Computed values

| Crystal | System | Theory | Remark | Result |
|---|---|---|---|---|
| B on the Si site at the coincidence interface between tetragonal WSi2(110) and N-terminated TiN(111) | 0.71 nm² of interface per solute atom, surface cell ratio 4:9, relative rotation 0.2°, residual TiN strain 1.2% / 0.4% | r2SCAN meta-GGA | this method missed its lab check; an idealized interface, with no sites tried inside the TiN | Rice-Wang change in work of separation per solute atom, solute on the TiN fracture surface (negative if embrittling) 2.69 eV; solute effect on work of separation, ΔW_sep per unit area, solute on the TiN cleavage surface 0.61 J/m² |
| Mg dopant at the coincident-lattice interphase boundary between Cu(111) and body-centred cubic Ta(110) | area per solute 0.78 nm², surface cell ratio 14:10, relative rotation 10.2°, residual Ta strain 3.1% / -2.7% | RPBE | the same calculation in r2SCAN missed its lab check; an idealized interface, with no sites tried inside the Ta; the conductor would break within itself first | effect of solute on work of separation, per solute atom, Rice-Wang (positive = cohesion-enhancing, negative = embrittling), Cu-side fracture surface carrying the solute -0.13 eV |
| Cl substituting for Si at the coincidence interface of tetragonal MoSi2(110) with Si-terminated 3C-SiC(111) | 0.71 nm² of interface per solute atom, surface cell ratio 4:9, relative rotation 0.1°, residual SiC strain -2% / -2.3% | r2SCAN meta-GGA | this method missed its lab check; an idealized interface, with no sites tried inside the SiC; includes a transfer of charge that parted faces wouldn't have | Rice-Wang change in work of separation per solute atom, solute on the SiC fracture surface (negative if embrittling) -2.68 eV; solute effect on work of separation, ΔW_sep per unit area, solute on the SiC cleavage surface -0.61 J/m² |
| Ir (fcc) sigma-7 (321)[-111] symmetric tilt grain boundary with S solute | areal solute density 1/0.83 nm⁻² | r2SCAN meta-GGA | only its sign was checked against measurements | Δ(2γ_int) per solute atom in the Rice-Wang model, solute at its most stable site on either fracture surface (negative = embrittling) -3.10 eV; change in work of separation per unit area (solute at its most stable site on either fracture surface) -0.60 J/m² |
| Ni_Al at the Σ3 (111)[1-10] STGB in CsCl-type RhAl | areal solute density 1/0.61 nm⁻² | r2SCAN meta-GGA | not checked against measurements; the fracture surfaces are metastable | Rice-Wang change in work of separation per solute atom, solute left in its as-cleaved position (negative if embrittling) 0.71 eV; ΔW_sep per unit area, no solute redistribution after cleavage 0.19 J/m²; E_seg^FS (substitutional in bulk RhAl → as-cleaved surface site, negative = bound) 0.42 eV |
| cobalt at the coincidence interface joining Ru(0001) to a graphene bilayer | a single solute atom per 0.82 nm², 13:16 in-plane cell ratio, misoriented by 13.9°, graphene strained -1%/-1% | r2SCAN+rVV10 | the same calculation in r2SCAN missed its lab check; an idealized interface, with no sites tried inside the graphene | effect of solute on work of separation, per solute atom, Rice-Wang (positive = cohesion-enhancing, negative = embrittling), Ru-side fracture surface carrying the solute 0.09 eV; solute-induced change in work of separation, with the solute on the Ru side after fracture 0.02 J/m² |
| Mo substituting for Ni at the Σ5 (310)[001] symmetric tilt grain boundary in CsCl-type NiAl | one solute atom per 0.78 nm² | r2SCAN meta-GGA | not checked against measurements; the host has moments that may be an artifact | Rice-Wang change in work of separation per solute atom, solute left in its as-cleaved position (negative if embrittling) 1.24 eV; ΔW_sep per unit area, no solute redistribution after cleavage 0.26 J/m²; E_seg^FS (substitutional in bulk NiAl → as-cleaved surface site, negative = bound) -0.02 eV |
| Co segregant at the O-terminated Ir(111)/SiO2(0001) coincidence interface (SiO2 as α-quartz) | 0.83 nm² of interface per solute atom, surface cell ratio 13:4, relative rotation 13.9°, residual SiO2 strain -0.4% / -0.4% | RPBE | the same calculation in r2SCAN missed its lab check; an idealized interface, with no sites tried inside the SiO2; the partner has distorted; the fracture surfaces are metastable; the bare oxygen-rich face may have a lower form | effect of solute on work of separation, per solute atom, Rice-Wang (positive = cohesion-enhancing, negative = embrittling), Ir-side fracture surface carrying the solute 0.00 eV |